transition-state theory on optB88-vdW//r2SCAN+rVV10 gives Mo(CO)6 adsorbed on a full inhibitor layer of trichloro(propyl)silane (bound by Si(nPr)Cl3 + H* → SiC3H7Cl2* + HCl; 2.6 per nm²), less one molecule per cell, on amorphous Si3N4 with 4.3 NH2 and 4.3 NH per nm² (1.16 nm² cell) (remark: not checked against measurements; one patch of a glass that a learned potential made; the slab has a lower form; with estimated vibrations) an Arrhenius E_a for molecular desorption at 250 °C of 0.56 eV, a log10 of the first-order rate constant for molecular desorption in s⁻¹ at 150 °C of 9.8, a log10 of the first-order rate constant for molecular desorption in s⁻¹ at 250 °C of 11.1 and a log10 of the first-order rate constant for molecular desorption in s⁻¹ at 350 °C of 11.9.
DD-PBE0 on HSE06 geometries gives a vacancy of P in zinc-blende InP (F-43m) (charge +2, spin 1/2, about C3v symmetry, nucleus: P with 4 In at 2.51 to 2.59 Å, 2.51 Å from the atom with the most spin, mean of 6 alike) (remark: this charge is never the stable one; the isotropic part lacks core polarization) an isotropic ³¹P hyperfine coupling constant of 6.09 MHz and an anisotropic part of the ³¹P hyperfine tensor, (A∥ − a_iso)/2 of 4.95 MHz.
r2SCAN+rVV10 predicts that a free-standing (010) film of 6 cation layers cut from monoclinic (P21/c) ZrO2 (with 2 × (O replaced by 2 F) on each face per 27 Å² cell) (remark: not checked against measurements; the k-mesh can miss a band edge) has an EA (bulk band edge, mean of both faces) of 4.90 eV.
HSE06-D3(BJ)//r2SCAN+rVV10 predicts that the etch step (*O)3SiF + CHF3(g) → (*O)2SiF2 + *OCHF2 (CHF3 breaking the Si-O back bond) on amorphous SiO2 with a surface OH density of 4.1 nm⁻² (attack on the 1.63 Å bond of the Si with pre-reaction bonds to F (1.58 Å) and O (1.60, 1.61, 1.63 Å), in a cell of 1.45 nm²) (remark: one patch of a glass that a learned potential made; one site of one small amorphous model; the reference surface relaxed to a lower form; the saddle may be that of another motion; the surface is metastable, as it has a lower form) has a calculated electronic gap of the thin slab model at the TS geometry, counting surface states of 3.45 eV.
PBEsol on HSE06 geometries gives a Hf substitutional on In paired with interstitial O in monoclinic InGaZnO4 (IGZO) (P2/m, monoclinic) (Ga and Zn ordered in rows, charge +2, spin 1/2, on the In site with 6 O at a mean 2.19 Å, about Cs symmetry, nucleus: In with 6 O at 2.09 to 2.27 Å, 2.98 Å from the atom with the most spin, mean of 2 alike) a ¹¹⁵In nuclear quadrupole coupling constant of 172 MHz and a Voronoi spin population of the atom of 0.008 electrons.
RPBE on rescaled r2SCAN geometries predicts that an unsupported Ø 0.58 nm nanowire with [2-1-10] axial orientation, made of hexagonal MoP (molybdenum phosphide) (P-6m2, hexagonal) (periodic Mo3P3 cell of 6 atoms, current parallel to the wire, at 300 K) (remark: not checked against measurements; functionals differ widely on its moments; its moments gain little, and may vanish with more k-points) has a ballistic conductance G_b with E_F shifted by -0.2 eV of 2.23 G₀, a ballistic conductance G_b with E_F shifted by -0.1 eV of 2.88 G₀, a ballistic conductance G_b with E_F shifted by +0.1 eV of 2.98 G₀ and a ballistic conductance G_b with E_F shifted by +0.2 eV of 1.18 G₀.
a collision-limit estimate on r2SCAN-D4//PBE0-D3(BJ) predicts that the gas-phase reaction NHCl2 → NCl2 + H (remark: not checked against measurements) has a log10 of an upper bound on the high-pressure rate constant in s⁻¹ at 200 °C of -17.3, a log10 of an upper bound on the high-pressure rate constant in s⁻¹ at 300 °C of -11.3 and a log10 of an upper bound on the high-pressure rate constant in s⁻¹ at 400 °C of -7.2.
HSE06 predicts that silicon atom replacing tin in a free-standing 1T-SnSe2 monolayer (remark: not checked against measurements) has a formation energy when neutral (from diamond-structure Si and α-Sn) of 0.35 eV.
HSE06 gives Br on O's site in monoclinic HfO2 (P21/c) (on the O site with 3 Hf neighbours at a mean 2.08 Å, net spin 0 μB at charge +5 and 1 μB at charge +4) (remark: it has rearranged away from the named sites; one charge is never the lowest (negative U); an unsure charge correction; the host also self-traps holes; such barriers missed their lab check, and real ones can be far lower) a ΔE_b for hole capture, q = +4 (classical, from potential energy curves along the configuration coordinate) of 0.41 eV.
PBE0-D3(BJ) predicts that the gas-phase reaction cyclo[CH2CH2CH2CH2CH2CH2CHCH] → cyclo[CH2CH2CH2CHCHCH2CHCH] + H2 (remark: not checked against measurements) has a ΔH_298K of reaction of 120.8 kJ/mol and a reaction entropy at 298 K and 1 bar of 123 J/(mol K).
r2SCAN+rVV10 gives N2H4 adsorbed on Si(100)-(2×1) with one NH2 and one H per dimer, all NH2 on the same side of the row (undissociated, 0.85 molecules/nm²) an adsorption-induced deformation energy of the surface of 0.09 eV, an adsorbate strain energy (distortion/interaction analysis) of 0.00 eV, a ΔE_int of the deformed adsorbate and slab of -0.60 eV, a non-local van der Waals contribution to the adsorption energy of -0.16 eV, a zero-point energy change upon adsorption (ΔZPE) of 0.05 eV and a highest harmonic vibrational frequency of the adsorbate of 3546 cm-1.
ωB97M-V//r2SCAN+rVV10 gives the reaction Y* + 3 F* + 2 SiCl4(g) → Y vacancy + YFCl2(g) + 2 SiFCl3(g) at a top Y atom (originally bonded to 3 O and 3 F) on fluorinated bixbyite Y2O3(111), with 3.1 F per nm² (1.94 nm² cell) (remark: r2SCAN+rVV10 missed its lab check on which materials etch) an overall ΔE per removed atom of 8.00 eV.